Computed values

| Compound | Space group | experiment | Theory | Result |
|---|---|---|---|---|
| CeMn(AsO4)2 | I-4m2, #119 | - | r²SCAN+U | B$_{0}$ 128 GPa |
| GdZrSb | I4/mmm | - | r²SCAN+rVV10 | ε$_{2}$ at 0.5 eV excluding the intraband (Drude) term 35; ε$_{2}$ at 0.75 eV excluding the intraband (Drude) term 32; ε$_{2}$ at 1 eV excluding the intraband (Drude) term 23; ε$_{2}$ at 1.25 eV excluding the intraband (Drude) term 21; ε$_{2}$ at 1.5 eV excluding the intraband (Drude) term 17; ε$_{2}$ at 2 eV excluding the intraband (Drude) term 13 |
| VNiPd | Pmmn | - | DFT (r2SCAN) | mean atomic volume 12.8 Å^3/atom |
| bismuth sesquioxide | Fdd2 | Bi2O3 (phase not stated): band gap 2.8 eV (n-type); Bi2O3 (β, tetragonal, P-421c): band gap 2.58 eV | hybrid DFT (HSE06) | calculated smallest valence-to-conduction band separation at the same k-point 3.44 eV; calculated band gap with SOC 2.52 eV; calculated E$_{g}$^dir (with SOC) 2.75 eV |
| Ag$_{2}$F$_{3}$ | R-3c | - | DFT (r2SCAN) | minimum Ag–F interatomic distance 2.28 Å |
| Ni$_{2}$MnTi$_{3}$(PO$_{4}$)$_{6}$ | R3 | - | r²SCAN+U | m$_{e}$* 34.00 m₀ |
| V4FeRh | P4/mmm | - | r²SCAN + spin-orbit coupling | magnetocrystalline anisotropy energy per unit volume -0.29 MJ/m³; magnetic anisotropy ΔE -0.029 meV per magnetic atom; spin part of the magnetisation 0.17 T |
| manganese tris(metaphosphate) | P2$_{1}$2$_{1}$2$_{1}$ | - | r²SCAN+U | mean Bader atomic volume of manganese 7.9 Å³; mean Bader atomic volume of phosphorus 2.8 Å³; mean Bader atomic volume of oxygen 15.2 Å³ |
| hydrazine bisborane | Pc | - | hybrid DFT (HSE06) | calculated smallest valence-to-conduction band separation at the same k-point 7.52 eV; calculated band gap with SOC 7.50 eV |
| Sr$_{5}$CaO$_{6}$ | C2/m | - | DFT (r2SCAN) | B$_{0}$ 96 GPa |
| Li$_{4}$MgRh$_{2}$Ge | P-4m2 | - | DFT (r2SCAN) | mean atomic volume 13.9 Å^3/atom |
| potassium Kurrol's salt (KPO3) | P21/c | - | DFT (r2SCAN) | electron DOS mass m$_{de}$ 0.55 m₀; effective DOS N$_{c}$ (T = 300 K) 1e+19 per cm³; gap to the next-higher conduction band 0.82 eV; hole mass 30 m₀; valence band DOS mass 17 m₀; effective density of states at the valence band edge at 300 K 1.7e+21 per cm³ |
| Cs3Bi2Br9 | P-3m1 | - | r²SCAN+rVV10 shifted to the HSE06 gap | long-wavelength refractive index 2.07; electronic dielectric constant 4.28; RI at 589 nm 2.20; birefringence in the long-wavelength limit 0.004; birefringence Δn at 589 nm 0.010; V-number 10 |
| La5MgTe8 | I-4 | - | r²SCAN+rVV10 | calculated band gap with SOC 0.00 eV |
| Ca$_{3}$NiAl$_{3}$Si$_{2}$ | P-62m | - | DFT (r2SCAN) | C$_{11}$ 134 GPa; C$_{12}$ 35.6 GPa; C$_{13}$ 44.2 GPa; C$_{33}$ 142 GPa; C$_{44}$ 72.0 GPa |
| Sc$_{2}$CrAl$_{3}$ | P6$_{3}$/mmc | - | DFT (r2SCAN) | reflectivity (450 nm) 52 %; reflectivity (550 nm) 54 %; reflectivity (633 nm) 56 %; reflectivity (650 nm) 57 % |
| LiAlGeS4 | I-4 | - | DFT (r2SCAN) | ΔE$_{f}$ -1.00 eV atom⁻¹ |
| La$_{4}$GeTe$_{3}$ | Cmmm | - | r²SCAN+rVV10 | mean Bader atomic volume of lanthanum 24.6 Å³; mean Bader atomic volume of germanium 38.1 Å³; mean Bader atomic volume of tellurium 42.9 Å³ |
| molybdenum(IV) selenide | P-6m2 | - | r²SCAN+rVV10 | average net Bader charge per Mo atom 1.06 e; average net Bader charge per Se atom -0.53 e |
| Y3Ag2 | I4/mmm | - | DFT (r2SCAN) | mean Bader atomic volume of yttrium 21.1 Å³; mean Bader atomic volume of silver 31.9 Å³ |
| CsLaCdS$_{3}$ | Cmcm | - | r²SCAN+rVV10 | band center ε_4d − E$_{VBM}$ of occupied Cd states -7.54 eV; number of electrons in occupied 3p states per S atom 5.0; band center ε_3p − E$_{VBM}$ of occupied S states -1.19 eV |
| Ba$_{3}$Ag$_{2}$Ge$_{3}$ | Cmcm | - | DFT (r2SCAN) | ΔE$_{f}$ -0.51 eV atom⁻¹ |
| BaNi$_{3}$As$_{3}$ | Pm-3n | - | DFT (r2SCAN) | density of states at the Fermi energy 0.71 per eV per atom |
| BaAgZn$_{2}$Ga | Imm2 | - | DFT (r2SCAN) | minimum Zn–Ga interatomic distance 2.61 Å; minimum Ag–Ga interatomic distance 2.66 Å; minimum Ba–Ag interatomic distance 3.43 Å |